Calculations on Ti2SeTe3 (P3m1, trigonal) (lattice parameters set to Mo2SeTe3 values) with rev-vdW-DF2 yield a density of states within about 0.2 eV of the Fermi energy of 0.741 states/eV per atom.
With CHGNet 0.3.0 (machine-learned potential), we obtain for Li8VO6 (R-3) (+1.5% biaxial strain in the (0001) plane) an E_strained − E_unstrained of 1.961 meV atom⁻¹ and an average in-plane stress (tensile positive) of 2.413 GPa.
With DFT-PBEsol, we obtain for α-Ti (P63/mmc, hexagonal) ((0001) biaxial strain, ε = +1.6%) a min. optical phonon freq. at Γ (imag. as negative) of 132.5 cm-1.
With MACE-MPA-0 (machine-learned potential), we obtain for GeZn3O4 (P4/mmm, tetragonal) a modulus of rigidity (Hill average) of 39.02 GPa, a Young's modulus (Voigt–Reuss–Hill average) of 107.2 GPa, an elastic constant C11 of 204.4 GPa, an elastic constant C12 of 103.8 GPa, an elastic constant C13 of 116.9 GPa and an elastic constant C33 of 187.2 GPa.